{"formula": "In7As5Sb2", "sg": "Immm", "case": "neutral In vacancy (site 2 of 4), 28-atom cell", "xc": "r²SCAN", "average displacement of first-nearest-neighbor atoms away from the defect site [Å]": 0.144, "maximum displacement of a host atom from its unrelaxed position [Å]": 0.257}
{"formula": "tetragonal BaPd₂GeAs", "sg": "I4/mmm, #139", "case": "neutral Ge-on-As antisite defect, calculated in a cell of 30 atoms", "xc": "r²SCAN", "average displacement of first-nearest-neighbor atoms away from the defect site [Å]": -0.019, "maximum displacement of a host atom from its unrelaxed position [Å]": 0.069}
{"formula": "orthorhombic Fe₃Co₃Ga₂", "sg": "Pmmm, #47", "case": "neutral Co-on-Ga antisite defect, calculated in a cell of 32 atoms", "xc": "r²SCAN", "average displacement of first-nearest-neighbor atoms away from the defect site [Å]": -0.047, "maximum displacement of a host atom from its unrelaxed position [Å]": 0.067}
{"formula": "cubic MgHfFe₄", "sg": "F4̄3m, #216", "case": "neutral Fe-on-Hf antisite defect, calculated in a cell of 24 atoms", "xc": "GGA-PBEsol", "average displacement of first-nearest-neighbor atoms away from the defect site [Å]": -0.037, "maximum displacement of a host atom from its unrelaxed position [Å]": 0.088}
{"formula": "willemite-II trisilicon tetranitride", "case": "neutral Si vacancy, calculated in a cell of 28 atoms", "xc": "r²SCAN", "average displacement of first-nearest-neighbor atoms away from the defect site [Å]": 0.132, "maximum displacement of a host atom from its unrelaxed position [Å]": 0.152}
{"formula": "trigonal Ni₃Au₂CuSn₆", "sg": "P3̄m1, #164", "case": "neutral Cu-on-Sn antisite defect (site 2 of 3), calculated in a cell of 36 atoms", "xc": "r²SCAN", "average displacement of first-nearest-neighbor atoms away from the defect site [Å]": -0.076, "maximum displacement of a host atom from its unrelaxed position [Å]": 0.139}
{"formula": "trigonal Ga₄TeS₃", "sg": "P3m1, #156", "case": "neutral Ga vacancy (site 1 of 4), calculated in a cell of 32 atoms", "xc": "r2SCAN+D3(BJ)", "average displacement of first-nearest-neighbor atoms away from the defect site [Å]": 0.087, "maximum displacement of a host atom from its unrelaxed position [Å]": 0.691}
{"formula": "orthorhombic TiCoAl₄", "sg": "Amm2, #38", "case": "neutral Co vacancy, calculated in a cell of 36 atoms", "xc": "r²SCAN", "average displacement of first-nearest-neighbor atoms away from the defect site [Å]": 0.025, "maximum displacement of a host atom from its unrelaxed position [Å]": 0.103}
{"formula": "TiAl3", "sg": "P63/mmc", "case": "neutral Al vacancy, 48-atom cell", "xc": "r²SCAN", "average displacement of first-nearest-neighbor atoms away from the defect site [Å]": -0.023, "maximum displacement of a host atom from its unrelaxed position [Å]": 0.072}
{"formula": "orthorhombic germanium(II) sulfide", "sg": "Amm2, #38", "case": "neutral Ge-on-S antisite defect (4-fold site), calculated in a cell of 24 atoms", "xc": "r2SCAN+rVV10", "average displacement of first-nearest-neighbor atoms away from the defect site [Å]": 0.010, "maximum displacement of a host atom from its unrelaxed position [Å]": 0.160}
{"formula": "Co3Sn4", "sg": "R-3m", "case": "neutral Sn vacancy (6-fold site), 28-atom cell", "xc": "r²SCAN", "average displacement of first-nearest-neighbor atoms away from the defect site [Å]": -0.022, "maximum displacement of a host atom from its unrelaxed position [Å]": 0.083}
{"formula": "orthorhombic InGaAs₂", "sg": "Pmm2, #25", "case": "neutral In-on-As antisite defect (next to 4 Ga), calculated in a cell of 24 atoms", "xc": "r²SCAN", "average displacement of first-nearest-neighbor atoms away from the defect site [Å]": 0.117, "maximum displacement of a host atom from its unrelaxed position [Å]": 0.132}
{"formula": "monoclinic Ag₂In₂SiSe₆", "sg": "Cc, #9", "case": "neutral Se vacancy (site 3 of 6), calculated in a cell of 44 atoms", "xc": "HSE", "remark": "doubtful: the result may have an error that comes from the set-up or the analysis", "average displacement of first-nearest-neighbor atoms away from the defect site [Å]": -0.306}
{"formula": "monoclinic Au₃InGaSn", "sg": "P2₁/m, #11", "case": "neutral Sn vacancy, calculated in a cell of 24 atoms", "xc": "r²SCAN", "average displacement of first-nearest-neighbor atoms away from the defect site [Å]": 0.055, "maximum displacement of a host atom from its unrelaxed position [Å]": 0.241}
{"formula": "Sr2PAt", "sg": "R-3m", "case": "neutral Sr vacancy, 28-atom cell", "xc": "r²SCAN", "average displacement of first-nearest-neighbor atoms away from the defect site [Å]": 0.121, "maximum displacement of a host atom from its unrelaxed position [Å]": 0.124}
{"formula": "monoclinic HfBr₂I₂", "sg": "P2/c, #13", "case": "neutral Br vacancy, calculated in a cell of 30 atoms", "xc": "r2SCAN+D3(BJ)", "average displacement of first-nearest-neighbor atoms away from the defect site [Å]": 0.722, "maximum displacement of a host atom from its unrelaxed position [Å]": 0.762}